Computed values

[r²SCAN+rVV10] CaSn3 (space group Pm-3m): magnetic moment = 0.0 μ_B/atom
[r2SCAN meta-GGA] Dy3IrPt2Sn3 (space group P-62m, hexagonal) (remark: 4f moments left out): magnetic moment = 0.0 μ_B/atom
[r²SCAN+rVV10] Be2PoTe (space group R3m, rhombohedral): magnetic moment = 0.0 μ_B/atom
[rev-vdW-DF2] HgCl2 (space group P-3m1, trigonal): magnetic moment = 0.0 μ_B/atom